First-principles data

mBEEF run on As2 Hf4 P1 Sb1 (P-6m2), In_Sb defect, 1 in 4 finished: D(E) averaged from about 0.4 eV below to about 0.4 eV above E_F = 0.356 states/eV per atom
HSE12s run on Rh6 Sb1 Sn1 (Fm-3m) finished: D(E) averaged from about 0.4 eV below to about 0.4 eV above E_F = 0.529 states/eV per atom
HSE06+D3 run on Pt2 Se6 Sn1 (P-31m), free-standing 2D crystal, 2 layers finished: average nearest-neighbor distance ⟨d_NN⟩ = 2.519 Å, height difference Δz between the highest and lowest atoms = 8.854 Å, average layer spacing d_avg = 6.069 Å
vdW-DF3-opt2 run on As2 Fe1 Rh1 Sr1 (I-4m2) finished: D(E) averaged from about 0.4 eV below to about 0.4 eV above E_F = 0.564 states/eV per atom
DFT-PBEsol run on (11-20) Al3 Nb1 Ti2 surface (P-3m1), 9.0 Å film finished: D(E) averaged from about 0.2 eV below to about 0.2 eV above E_F = 0.883 states/eV per atom
hybrid DFT (HSE06) run on Br1 Cl1 Sr1 (Pm), neutral V_Sr defect (next to 4 Br and 3 Cl), 24-atom cell (remark: doubtful) finished: calculated largest E_g near the Fermi energy = 2.820 eV
DFT (r2SCAN) run on (010) O2 Y1 surface (C2/m), 3.7 Å film finished: EA = 1.3 eV
GW (G0W0 from r²SCAN) run on bromine(I) chloride (Cmcm), neutral Br_Cl defect, 32-atom cell finished: calculated largest E_g near the Fermi energy = 3.797 eV, calculated occupied-unoccupied gap = 3.797 eV
SOGGA run on Ge1 In1 Pt5 (P4/mmm), Ir_Pt defect (12-fold site), 1 in 20 finished: D(E) averaged from about 0.4 eV below to about 0.4 eV above E_F = 0.559 states/eV per atom
hybrid DFT (HSE06) run on Ga1 Mg1 Nb1 Os1 (F-43m) finished: calculated E_gap = 1.0 eV
BEEF-vdW run on Al4 Cr1 Hf1 (Pmma) finished: D(E) averaged from about 0.4 eV below to about 0.4 eV above E_F = 0.554 states/eV per atom, degree of spin polarisation around E_F = -11.66 %, largest atomic spin magnetic moment = 1.186 μ_B
TM run on FeN2 (Pnnm), (010) surface, 4.6 Å film finished: vacuum work function = 4.4 eV
DD-RSH-CAM run on Ga1 In1 S1 Te1 (Pm), neutral V_In defect (next to 1 In and 3 Te), 32-atom cell finished: calculated occupied-unoccupied gap = 0.000 eV, largest atomic spin magnetic moment = 0.162 μ_B
DFT (r2SCAN) run on (0001) Pt2 Te1 surface (P63/mmc), 13.0 Å film finished: D(E) averaged from about 0.2 eV below to about 0.2 eV above E_F = 0.340 states/eV per atom
hybrid DFT (HSE06) run on CaSb3 (C2/m) finished: D(E) averaged from about 0.4 eV below to about 0.4 eV above E_F = 0.130 states/eV per atom
BLYP run on Al3 Au1 Pt2 Zr3 (P31m) finished: D(E) averaged from about 0.4 eV below to about 0.4 eV above E_F = 0.555 states/eV per atom
r²SCAN+rVV10 run on CoNi7 (P-6m2), neutral Ni vacancy (site 3 of 3), 24-atom cell, Ni-rich (remark: doubtful: it includes the strain energy of another functional's geometry) finished: energy of formation = 1.6 eV
PBEsol+DMFT run on C6 Mn2 N6 Ru1 (P-31m) finished: largest long-lived d-shell local moment in the paramagnetic state = 4.769 μ_B, max. d-shell μ_inst = 4.793 μ_B
DFT (r2SCAN) run on Al3 Co3 Li3 Nb2 Ta1 (Cc) finished: heat of formation = -0.1 eV per atom
hybrid DFT (HSE06) run on Al1 Cu5 Pt6 (C2/m), Zn_Cu defect (site 3 of 3), 1 in 15 finished: D(E) averaged from about 0.4 eV below to about 0.4 eV above E_F = 0.311 states/eV per atom
MACE-MPA-0 (machine-learned potential) run on beta-Y2Si2O7 (C2/m), Nb substituting for Si, 1 in 6 finished: substitutional energy = 2.0 eV
hybrid DFT (HSE06) run on (010) Ge1 O8 Si1 Sn2 surface (Imm2), 9.7 Å film finished: calculated minimum direct band gap = 2.799 eV
hybrid DFT (HSE06) run on (110) Al1 Mo1 Ru2 surface (P4/mmm), 8.4 Å film finished: vacuum work function = 4.8 eV
DFT (LDA) run on Ir4 Mg3 Ta1 (P4/mmm), neutral Mg_Ta defect, 32-atom cell, from the pure elements (remark: doubtful: it includes the strain energy of another functional's geometry) finished: energy of formation = 2.0 eV
AM05 run on Ba3 La3 Mg1 Se8 (R-3m), neutral V_Se defect (5-fold site), 30-atom cell, from the pure elements (remark: doubtful: it includes the strain energy of another functional's geometry) finished: energy of formation = 4.7 eV
DFT-PBEsol run on (110) Hf2 Ru1 Zn1 surface (P4/mmm), 9.1 Å film (remark: doubtful) finished: D(E) averaged from about 0.2 eV below to about 0.2 eV above E_F = 0.593 states/eV per atom
r²SCAN+SOC run on Au1 C2 Hf4 S1 (P-6m2), N_C defect, 1 in 8 (remark: doubtful: it includes the strain energy of another functional's geometry) finished: substitutional energy = -1.3 eV
rVV10 run on Hf4 S5 Se5 Zr1 (Cm) (remark: doubtful) finished: average electron effective mass = 0.60 m_e
r²SCAN+rVV10 run on Ni2 Sb1 Sn1 (Pbcm) finished: D(E) averaged from about 0.4 eV below to about 0.4 eV above E_F = 0.471 states/eV per atom
HSEsol run on C1 Sn1 Ti3 (Pm-3m) finished: D(E) averaged from about 0.4 eV below to about 0.4 eV above E_F = 0.770 states/eV per atom, C11 = 144.2 GPa, C12 = 192.9 GPa, C44 = 11.53 GPa
DFT-PBEsol run on Sr (Im-3m), (111) surface, 8.1 Å film finished: D(E) averaged from about 0.2 eV below to about 0.2 eV above E_F = 1.628 states/eV per atom
RS-DDH run on Cl2 Cr1 F4 La1 (I4/mmm) finished: largest atomic spin magnetic moment = 2.588 μ_B